DFT results

[DFT (PBEsol)] Sr4NiPtCu2P4 in Imm2: bulk modulus B = 83 GPa
[MACE-MPA-0 (machine-learned potential)] Cu2InGaTe4 in I-4, +2.25% (110) biaxial strain, out-of-plane dimension fixed: lowest q = 0 optical phonon frequency ν_opt (minus sign if imaginary) = 56.64 cm^-1
[r2SCAN+D4] ZnCd5S4Se2 in Cm: theoretical lowest direct bandgap = 1.416 eV
[HSE06+D3(BJ)] LaLu2F3At6 in Cm: theoretical lowest direct bandgap = 2.981 eV, m_h* (harmonic average over directions) = 0.422 m_e, Hill shear modulus = 17.13 GPa, Hill Young's modulus E_H = 43.99 GPa, Poisson's ratio ν_H in the Hill approximation = 0.284
[DFT (PBEsol)] SrAl4O7 in C2/c (remark: without LO-TO splitting): highest-frequency Γ mode without LO–TO splitting = 936 cm^-1
[MS-B86bl] zinc-blende CdTe in F-43m, +4.5% shear strain between [001] and [110]: theoretical lowest direct bandgap = 0.747 eV; vs experimental value: unstrained CdTe (sphalerite, F-43m): band gap = 1.5 eV (at Γ)
[DFT (PBEsol)] SrRhZn in Imma: electronic density of states near the Fermi level (within about 0.2 eV) = 0.472 states/eV per atom, Hill shear modulus = 29.55 GPa, Hill Young's modulus E_H = 79.09 GPa, orientationally averaged unscreened plasma frequency = 3.261 eV, product of resistivity and electron mean free path, averaged over directions = 21.42 10⁻¹⁶ Ω m², Poisson's ratio ν_H in the Hill approximation = 0.338
[DFT (PBEsol)] ZrRuZnIn in F-43m: cell volume per atom = 17 Å3/atom